Calculated properties

r2SCAN meta-GGA run on Mn3Ir (space group P4/mmm) finished: states at the Fermi level per eV per atom of its element (Mn 3d) = 0.32, states at the Fermi level per eV per atom of its element (Ir 5d) = 0.37
r2SCAN meta-GGA run on Au1 In1 N2 Zr4 (space group P6̄m2, #187) finished: states at the Fermi level per eV per atom of its element (Zr 4d) = 0.60, states at the Fermi level per eV per atom of its element (Au 5d) = 0.11, states at the Fermi level per eV per atom of its element (In 5s) = 0.015, states at the Fermi level per eV per atom of its element (In 5p) = 0.16, states at the Fermi level per eV per atom of its element (N 2p) = 0.078
r2SCAN+rVV10 run on Sb1 Se7 Sn4 (space group Cm, #8) finished: states at the Fermi level per eV per atom of its element (Sn 5s) = 0.21, states at the Fermi level per eV per atom of its element (Sn 5p) = 0.049, states at the Fermi level per eV per atom of its element (Sb 5s) = 0.10, states at the Fermi level per eV per atom of its element (Sb 5p) = 0.17, states at the Fermi level per eV per atom of its element (Se 4p) = 0.28
r2SCAN meta-GGA run on Cu3 Sn4 U3 (space group I4̄3d, #220) finished: states at the Fermi level per eV per atom of its element (U 6d) = 0.39, states at the Fermi level per eV per atom of its element (U 5f) = 1.19, states at the Fermi level per eV per atom of its element (Cu 3d) = 0.082, states at the Fermi level per eV per atom of its element (Sn 5s) = 0.024, states at the Fermi level per eV per atom of its element (Sn 5p) = 0.34
r2SCAN meta-GGA run on Mg4PdZn3 (space group P4/mmm) finished: states at the Fermi level per eV per atom of its element (Pd 4d) = 0.13, states at the Fermi level per eV per atom of its element (Zn 3d) = 0.004
r2SCAN meta-GGA run on Y4Ir2In5 (space group P2/m) finished: states at the Fermi level per eV per atom of its element (Y 4d) = 0.64, states at the Fermi level per eV per atom of its element (Ir 5d) = 0.35, states at the Fermi level per eV per atom of its element (In 5s) = 0.051, states at the Fermi level per eV per atom of its element (In 5p) = 0.49
r2SCAN+rVV10 run on Ba2 Ni1 Rh1 Si2 (space group P4̄m2, #115) finished: states at the Fermi level per eV per atom of its element (Ba 5d) = 0.49, states at the Fermi level per eV per atom of its element (Ni 3d) = 0.48, states at the Fermi level per eV per atom of its element (Rh 4d) = 0.44, states at the Fermi level per eV per atom of its element (Si 3p) = 0.30
r2SCAN meta-GGA run on V6CoSi (space group Pm-3) finished: states at the Fermi level per eV per atom of its element (V 3d) = 1.36, states at the Fermi level per eV per atom of its element (Co 3d) = 0.82, states at the Fermi level per eV per atom of its element (Si 3p) = 0.17
r2SCAN meta-GGA run on Ag1 Al2 Sr1 (space group R3m, #160) finished: states at the Fermi level per eV per atom of its element (Sr 4d) = 0.51, states at the Fermi level per eV per atom of its element (Ag 4d) = 0.044, states at the Fermi level per eV per atom of its element (Al 3p) = 0.39
r2SCAN meta-GGA run on Ga2 La3 Sr1 (space group Pmc2₁, #26) finished: states at the Fermi level per eV per atom of its element (Sr 4d) = 0.29, states at the Fermi level per eV per atom of its element (La 5d) = 0.76, states at the Fermi level per eV per atom of its element (La 4f) = 0.065, states at the Fermi level per eV per atom of its element (Ga 4s) = 0.018, states at the Fermi level per eV per atom of its element (Ga 4p) = 0.26
r2SCAN+U run on Mn2AmCmO6 (space group Pmn21) finished: states at the Fermi level per eV per atom of its element (Mn 3d) = 0.025, states at the Fermi level per eV per atom of its element (Am 6d) = 0.004, states at the Fermi level per eV per atom of its element (Am 5f) = 0.20, states at the Fermi level per eV per atom of its element (Cm 6d) = 0.001, states at the Fermi level per eV per atom of its element (Cm 5f) = 0.003, states at the Fermi level per eV per atom of its element (O 2p) = 0.008
r2SCAN+rVV10 run on Bi2 Hf1 (space group Pnnm, #58) finished: states at the Fermi level per eV per atom of its element (Hf 5d) = 0.31, states at the Fermi level per eV per atom of its element (Bi 6s) = 0.011, states at the Fermi level per eV per atom of its element (Bi 6p) = 0.15
r2SCAN meta-GGA run on Mn1 Pd9 Sc2 (space group P4/mmm, #123) finished: states at the Fermi level per eV per atom of its element (Sc 3d) = 0.51, states at the Fermi level per eV per atom of its element (Mn 3d) = 0.30, states at the Fermi level per eV per atom of its element (Pd 4d) = 0.66
r2SCAN meta-GGA run on Cu5 Pd4 Ta1 (space group P1̄, #2) finished: states at the Fermi level per eV per atom of its element (Ta 5d) = 1.16, states at the Fermi level per eV per atom of its element (Pd 4d) = 0.21, states at the Fermi level per eV per atom of its element (Cu 3d) = 0.13
r2SCAN meta-GGA run on Ag15 In1 Mg4 (space group P4/mmm, #123) finished: states at the Fermi level per eV per atom of its element (Ag 4d) = 0.041, states at the Fermi level per eV per atom of its element (In 5s) = 0.10, states at the Fermi level per eV per atom of its element (In 5p) = 0.54
r2SCAN meta-GGA run on In2 P1 Pd3 (space group Cmcm, #63) finished: states at the Fermi level per eV per atom of its element (Pd 4d) = 0.25, states at the Fermi level per eV per atom of its element (In 5s) = 0.082, states at the Fermi level per eV per atom of its element (In 5p) = 0.35, states at the Fermi level per eV per atom of its element (P 3p) = 0.44
r2SCAN meta-GGA run on Ga1 La1 Ni2 Si1 (space group P4/nmm, #129) finished: states at the Fermi level per eV per atom of its element (La 5d) = 0.86, states at the Fermi level per eV per atom of its element (La 4f) = 0.089, states at the Fermi level per eV per atom of its element (Ni 3d) = 0.70, states at the Fermi level per eV per atom of its element (Ga 4s) = 0.031, states at the Fermi level per eV per atom of its element (Ga 4p) = 0.61, states at the Fermi level per eV per atom of its element (Si 3p) = 0.57
r2SCAN meta-GGA run on Er1 Zn2 (space group Imma, #74) finished: states at the Fermi level per eV per atom of its element (Er 5d) = 0.95, states at the Fermi level per eV per atom of its element (Zn 3d) = 0.012
r2SCAN meta-GGA run on Ge2 Ir1 Ru1 Yb1 (space group I4̄m2, #119) finished: states at the Fermi level per eV per atom of its element (Yb 5d) = 0.27, states at the Fermi level per eV per atom of its element (Yb 4f) = 2.39, states at the Fermi level per eV per atom of its element (Ru 4d) = 0.55, states at the Fermi level per eV per atom of its element (Ir 5d) = 0.27, states at the Fermi level per eV per atom of its element (Ge 4s) = 0.028, states at the Fermi level per eV per atom of its element (Ge 4p) = 0.15
r2SCAN meta-GGA run on Ti1 Zn2 Zr1 (space group P4/mmm, #123) finished: states at the Fermi level per eV per atom of its element (Zr 4d) = 0.30, states at the Fermi level per eV per atom of its element (Ti 3d) = 0.32, states at the Fermi level per eV per atom of its element (Zn 3d) = 0.005
r2SCAN+rVV10 run on Co2RhTa4Se12 (space group C2/m) finished: states at the Fermi level per eV per atom of its element (Co 3d) = 0.15, states at the Fermi level per eV per atom of its element (Rh 4d) = 0.63, states at the Fermi level per eV per atom of its element (Ta 5d) = 0.19, states at the Fermi level per eV per atom of its element (Se 4p) = 0.079
r2SCAN meta-GGA run on Y2NbRu2 (space group Immm) finished: states at the Fermi level per eV per atom of its element (Y 4d) = 0.58, states at the Fermi level per eV per atom of its element (Nb 4d) = 1.00, states at the Fermi level per eV per atom of its element (Ru 4d) = 0.53
r2SCAN meta-GGA run on As6 Nb5 Ti5 (space group Amm2, #38) finished: states at the Fermi level per eV per atom of its element (Ti 3d) = 0.68, states at the Fermi level per eV per atom of its element (Nb 4d) = 0.91, states at the Fermi level per eV per atom of its element (As 4s) = 0.013, states at the Fermi level per eV per atom of its element (As 4p) = 0.088
r2SCAN meta-GGA run on Ag1 Al2 Ga1 Zn1 (space group P2₁/m, #11) finished: states at the Fermi level per eV per atom of its element (Ag 4d) = 0.042, states at the Fermi level per eV per atom of its element (Zn 3d) = 0.007, states at the Fermi level per eV per atom of its element (Ga 4s) = 0.095, states at the Fermi level per eV per atom of its element (Ga 4p) = 0.26, states at the Fermi level per eV per atom of its element (Al 3p) = 0.27
r2SCAN+rVV10 run on Hf1 Te4 V1 (space group P2/m, #10) finished: states at the Fermi level per eV per atom of its element (Hf 5d) = 0.14, states at the Fermi level per eV per atom of its element (V 3d) = 0.76, states at the Fermi level per eV per atom of its element (Te 5s) = 0.007, states at the Fermi level per eV per atom of its element (Te 5p) = 0.27
r2SCAN meta-GGA run on Ba3 Rh4 Sn4 (space group I4̄3m, #217) finished: states at the Fermi level per eV per atom of its element (Ba 5d) = 0.41, states at the Fermi level per eV per atom of its element (Rh 4d) = 0.55, states at the Fermi level per eV per atom of its element (Sn 5s) = 0.055, states at the Fermi level per eV per atom of its element (Sn 5p) = 0.39
r2SCAN meta-GGA run on Al1 Cu1 Ge2 La1 (space group I4̄m2, #119) finished: states at the Fermi level per eV per atom of its element (La 5d) = 0.58, states at the Fermi level per eV per atom of its element (La 4f) = 0.14, states at the Fermi level per eV per atom of its element (Cu 3d) = 0.16, states at the Fermi level per eV per atom of its element (Al 3p) = 0.13, states at the Fermi level per eV per atom of its element (Ge 4s) = 0.056, states at the Fermi level per eV per atom of its element (Ge 4p) = 0.35
r2SCAN meta-GGA run on Bi7 Zr10 (space group P3̄1m, #162) finished: states at the Fermi level per eV per atom of its element (Zr 4d) = 0.89, states at the Fermi level per eV per atom of its element (Bi 6s) = 0.016, states at the Fermi level per eV per atom of its element (Bi 6p) = 0.11
r2SCAN meta-GGA run on Au3GaAl2 (space group P21/m) finished: states at the Fermi level per eV per atom of its element (Au 5d) = 0.055, states at the Fermi level per eV per atom of its element (Ga 4s) = 0.063, states at the Fermi level per eV per atom of its element (Ga 4p) = 0.30, states at the Fermi level per eV per atom of its element (Al 3p) = 0.24
r2SCAN meta-GGA run on Al2 C1 Hf3 Ni1 (space group Fd3̄m, #227) finished: states at the Fermi level per eV per atom of its element (Hf 5d) = 0.74, states at the Fermi level per eV per atom of its element (Ni 3d) = 0.28, states at the Fermi level per eV per atom of its element (Al 3p) = 0.28, states at the Fermi level per eV per atom of its element (C 2p) = 0.092
r2SCAN meta-GGA run on Ce1 Cs4 F12 Na3 (space group Im3̄m, #229) finished: states at the Fermi level per eV per atom of its element (Ce 5d) = 0.002, states at the Fermi level per eV per atom of its element (Ce 4f) = 0.005, states at the Fermi level per eV per atom of its element (F 2p) = 0.98
r2SCAN meta-GGA run on Al1 Mg2 Rh5 Si2 (space group P4/mbm, #127) finished: states at the Fermi level per eV per atom of its element (Rh 4d) = 0.30, states at the Fermi level per eV per atom of its element (Al 3p) = 0.17, states at the Fermi level per eV per atom of its element (Si 3p) = 0.17